According to a collision-limit estimate on r²SCAN-D4//PBE0-D3(BJ), the gas-phase reaction TiEt3 → TiEt2 + Et (remark: not checked against measurements) has an upper bound on log10(k∞/s⁻¹) at 200 °C of -6.4, an upper bound on log10(k∞/s⁻¹) at 300 °C of -2.0 and an upper bound on log10(k∞/s⁻¹) at 400 °C of 1.0.
According to a collision-limit estimate on ωB97M-V//PBE0-D3(BJ), the gas-phase reaction AlCl2(StBu) → AlCl2 + StBu (remark: not checked against measurements) has an upper bound on log10(k∞/s⁻¹) at 200 °C of -22.3, an upper bound on log10(k∞/s⁻¹) at 300 °C of -15.0 and an upper bound on log10(k∞/s⁻¹) at 400 °C of -9.8.
According to a collision-limit estimate on ωB97M-V//PBE0-D3(BJ), the gas-phase reaction TiF4(thf) → TiF4 + THF (thf: tetrahydrofuran) (remark: not checked against measurements) has an upper bound on log10(k∞/s⁻¹) at 200 °C of 10.3, an upper bound on log10(k∞/s⁻¹) at 300 °C of 11.7 and an upper bound on log10(k∞/s⁻¹) at 400 °C of 12.6.
At the a collision-limit estimate on ωB97M-V//PBE0-D3(BJ) level, the gas-phase reaction Zn(SiH3)Cl → Zn(SiH3) + Cl (remark: not checked against measurements) shows an upper bound on log10(k∞/s⁻¹) at 200 °C of -32.7, an upper bound on log10(k∞/s⁻¹) at 300 °C of -24.0 and an upper bound on log10(k∞/s⁻¹) at 400 °C of -17.9.
According to a collision-limit estimate on PBE0-D3(BJ), the gas-phase reaction RhCl(CO)2 → Rh(CO)2 + Cl (remark: not checked against measurements) has an upper bound on log10(k∞/s⁻¹) at 200 °C of -22.7, an upper bound on log10(k∞/s⁻¹) at 300 °C of -15.8 and an upper bound on log10(k∞/s⁻¹) at 400 °C of -10.9.
At the a collision-limit estimate on ωB97M(2)//PBE0-D3(BJ) level, the gas-phase reaction LaCp2(tBu) → LaCp2 + tBu (remark: not checked against measurements) shows an upper bound on log10(k∞/s⁻¹) at 200 °C of -5.7, an upper bound on log10(k∞/s⁻¹) at 300 °C of -1.3 and an upper bound on log10(k∞/s⁻¹) at 400 °C of 1.8.
According to a collision-limit estimate on ωB97M-V//PBE0-D3(BJ), the gas-phase reaction GaEt3(thf) → GaEt3 + THF (thf: tetrahydrofuran) (remark: not checked against measurements) has an upper bound on log10(k∞/s⁻¹) at 200 °C of 11.8 and an upper bound on log10(k∞/s⁻¹) at 300 °C of 12.9.
At the a collision-limit estimate on r²SCAN-D4//PBE0-D3(BJ) level, the gas-phase reaction TiI(OMe)3 → Ti(OMe)3 + I (remark: not checked against measurements) shows an upper bound on log10(k∞/s⁻¹) at 200 °C of -14.3, an upper bound on log10(k∞/s⁻¹) at 300 °C of -8.6 and an upper bound on log10(k∞/s⁻¹) at 400 °C of -4.5.
According to a collision-limit estimate on PBE0-D3(BJ), the gas-phase reaction [Mg(acac)2]2 → 2 Mg(acac)2 (acac: acetylacetonato) (remark: not checked against measurements) has an upper bound on log10(k∞/s⁻¹) at 200 °C of 6.4, an upper bound on log10(k∞/s⁻¹) at 300 °C of 8.7 and an upper bound on log10(k∞/s⁻¹) at 400 °C of 10.3.
At the a collision-limit estimate on PBE0-D3(BJ) level, the gas-phase reaction GeMe3(NMe2) → GeMe2(NMe2) + Me (remark: not checked against measurements) shows an upper bound on log10(k∞/s⁻¹) at 200 °C of -15.8, an upper bound on log10(k∞/s⁻¹) at 300 °C of -9.8 and an upper bound on log10(k∞/s⁻¹) at 400 °C of -5.6.
At the a collision-limit estimate on CCSD(T)//PBE0-D3(BJ) level, the gas-phase reaction SeCl(OMe) → SeCl + OMe (remark: not checked against measurements) shows an upper bound on log10(k∞/s⁻¹) at 200 °C of -8.0, an upper bound on log10(k∞/s⁻¹) at 300 °C of -3.5 and an upper bound on log10(k∞/s⁻¹) at 400 °C of -0.4.
According to a collision-limit estimate on ωB97M-V//PBE0-D3(BJ), the gas-phase reaction W(NEtMe)6 → W(NEtMe)5 + NEtMe (remark: not checked against measurements) has an upper bound on log10(k∞/s⁻¹) at 200 °C of 2.6, an upper bound on log10(k∞/s⁻¹) at 300 °C of 6.0 and an upper bound on log10(k∞/s⁻¹) at 400 °C of 8.3.
At the a collision-limit estimate on CCSD(T)//PBE0-D3(BJ) level, the gas-phase reaction GeH3I → GeH2I + H (remark: not checked against measurements) shows an upper bound on log10(k∞/s⁻¹) at 200 °C of -20.7, an upper bound on log10(k∞/s⁻¹) at 300 °C of -14.1 and an upper bound on log10(k∞/s⁻¹) at 400 °C of -9.4.
According to a collision-limit estimate on PBE0-D3(BJ), the gas-phase reaction SnMe3(NHMe) → SnMe3 + NHMe (remark: not checked against measurements) has an upper bound on log10(k∞/s⁻¹) at 200 °C of -11.9, an upper bound on log10(k∞/s⁻¹) at 300 °C of -6.6 and an upper bound on log10(k∞/s⁻¹) at 400 °C of -2.9.
According to a collision-limit estimate on PBE0-D3(BJ), the gas-phase reaction CoCl2(PH3) → CoCl2 + PH3 (remark: not checked against measurements) has an upper bound on log10(k∞/s⁻¹) at 200 °C of 8.1, an upper bound on log10(k∞/s⁻¹) at 300 °C of 9.5 and an upper bound on log10(k∞/s⁻¹) at 400 °C of 10.4.
According to a collision-limit estimate on CCSD(T)//PBE0-D3(BJ), the gas-phase reaction Si(allyl)(OMe)3 → Si(OMe)3 + allyl (remark: not checked against measurements; the program warned about an electronic state) has an upper bound on log10(k∞/s⁻¹) at 200 °C of -18.3, an upper bound on log10(k∞/s⁻¹) at 300 °C of -11.7 and an upper bound on log10(k∞/s⁻¹) at 400 °C of -7.1.
At the a collision-limit estimate on ωB97M-V//PBE0-D3(BJ) level, the gas-phase reaction BH2(OH) → BH(OH) + H (remark: not checked against measurements) shows an upper bound on log10(k∞/s⁻¹) at 200 °C of -31.7, an upper bound on log10(k∞/s⁻¹) at 300 °C of -23.2 and an upper bound on log10(k∞/s⁻¹) at 400 °C of -17.3.
At the a collision-limit estimate on ωB97M(2)//PBE0-D3(BJ) level, the gas-phase reaction GaFCl2 → GaCl2 + F (remark: not checked against measurements) shows an upper bound on log10(k∞/s⁻¹) at 200 °C of -38.7, an upper bound on log10(k∞/s⁻¹) at 300 °C of -29.0 and an upper bound on log10(k∞/s⁻¹) at 400 °C of -22.2.
According to a collision-limit estimate on CCSD(T)//PBE0-D3(BJ), the gas-phase reaction SiMe3(vinyl) → SiMe3 + vinyl (remark: not checked against measurements) has an upper bound on log10(k∞/s⁻¹) at 200 °C of -27.0, an upper bound on log10(k∞/s⁻¹) at 300 °C of -18.9 and an upper bound on log10(k∞/s⁻¹) at 400 °C of -13.3.
According to a collision-limit estimate on r²SCAN-D4//PBE0-D3(BJ), the gas-phase reaction [ZnEtCl]2 → 2 ZnEtCl (remark: not checked against measurements) has an upper bound on log10(k∞/s⁻¹) at 200 °C of 10.1, an upper bound on log10(k∞/s⁻¹) at 300 °C of 11.5 and an upper bound on log10(k∞/s⁻¹) at 400 °C of 12.5.
At the a collision-limit estimate on r²SCAN-D4//PBE0-D3(BJ) level, the gas-phase reaction MoO2(tBu-amd)2 → MoO(tBu-amd)2 + O (tBu-amd: N,N'-di-tert-butylacetamidinato) (remark: not checked against measurements; the functionals disagree widely) shows an upper bound on log10(k∞/s⁻¹) at 200 °C of -44.3, an upper bound on log10(k∞/s⁻¹) at 300 °C of -33.6 and an upper bound on log10(k∞/s⁻¹) at 400 °C of -26.0.
At the a collision-limit estimate on r²SCAN-D4//PBE0-D3(BJ) level, the gas-phase reaction La(NHMe)3 → La(NHMe)2 + NHMe (remark: not checked against measurements) shows an upper bound on log10(k∞/s⁻¹) at 200 °C of -18.1, an upper bound on log10(k∞/s⁻¹) at 300 °C of -11.5 and an upper bound on log10(k∞/s⁻¹) at 400 °C of -6.9.
According to a collision-limit estimate on CCSD(T)//PBE0-D3(BJ), the gas-phase reaction ZnMe(NMe2) → ZnMe + NMe2 (remark: not checked against measurements) has an upper bound on log10(k∞/s⁻¹) at 200 °C of -15.6, an upper bound on log10(k∞/s⁻¹) at 300 °C of -9.7 and an upper bound on log10(k∞/s⁻¹) at 400 °C of -5.5.
At the a collision-limit estimate on r²SCAN-D4//PBE0-D3(BJ) level, the gas-phase reaction ZrCl3(NH2) → ZrCl3 + NH2 (remark: not checked against measurements) shows an upper bound on log10(k∞/s⁻¹) at 200 °C of -27.4, an upper bound on log10(k∞/s⁻¹) at 300 °C of -19.7 and an upper bound on log10(k∞/s⁻¹) at 400 °C of -14.3.